Simulation summary

According to AM05, CsVSe₂ (space group #15) (non-spin-polarized) has an average DOS within approximately ±0.4 eV of the Fermi level of 0.681 states/eV per atom.
According to DFT-PBEsol, Ni5Si2 (space group C2/c) (remark: doubtful: it relaxed to a cell whose proportions differ from the given one's by over 8%) has an average DOS within approximately ±0.4 eV of the Fermi level of 0.598 states/eV per atom, a modulus of rigidity (Hill average) of 54.55 GPa, a VRH-averaged elastic modulus E of 151.2 GPa, a Poisson's ratio (Voigt–Reuss–Hill average) of 0.386, a speed of sound (longitudinal, polycrystalline) of 6.176 km s⁻¹ and a speed of sound (shear waves, polycrystal) of 2.663 km s⁻¹.
At the DFT-PBEsol level, TaGeNi12Ga2 (space group I4/mmm) (-3% biaxial strain in the (001) plane) shows an average DOS within approximately ±0.4 eV of the Fermi level of 0.756 states/eV per atom, an E_strain of 16.81 meV atom⁻¹ and a half-trace of the in-plane stress tensor (compression negative) of -8.768 GPa.
At the vdW-DF-C09 level, MnRu₄Pb₃ (space group #139) shows an average DOS within approximately ±0.4 eV of the Fermi level of 0.641 states/eV per atom and a maximum local spin moment of 3.496 μB.
According to DFT-r2SCAN, HfZrSn2As2 (space group P4mm) has an average DOS within approximately ±0.4 eV of the Fermi level of 0.413 states/eV per atom.
At the DFT-HSE06 level, Cu5In2 (space group Cccm) (on the lattice of Ag5In2) (remark: doubtful: a control may not isolate what it is meant to, or may not be quite as described) shows an average DOS within approximately ±0.4 eV of the Fermi level of 0.293 states/eV per atom.
According to rev-vdW-DF2, W3TaS2Se4Te2 (space group P3m1) (P3m1 order with 4% unlike pairs) has an average DOS within approximately ±0.4 eV of the Fermi level of 0.253 states/eV per atom and an energy relative to the P3m1 ordering with 0% unlike pairs of -3.740 meV atom⁻¹.
At the rev-vdW-DF2 level, Nb₄Se₃S₅ (space group #8) (Cm atomic arrangement with 58% mixed pairs) shows an average DOS within approximately ±0.4 eV of the Fermi level of 0.542 states/eV per atom.
According to HSEsol, Y6Ir4AgAu (space group I4/mmm) (on the lattice of Y6Cu4AgAu) has an average DOS within approximately ±0.4 eV of the Fermi level of 0.501 states/eV per atom.
At the SG4 level, Ba7Sb3N2 (space group I4/mmm) (at 1.5 GPa) shows an average DOS within approximately ±0.4 eV of the Fermi level of 0.487 states/eV per atom.
According to WC, NaCl-type cobalt mononitride has an average DOS within approximately ±0.4 eV of the Fermi level of 1.381 states/eV per atom.
According to DFT-r2SCAN, RuCoIr6 (space group P4/mmm) (remark: doubtful: a missing or small moment may come from starting with too little spin, or none) has an average DOS within approximately ±0.4 eV of the Fermi level of 1.014 states/eV per atom.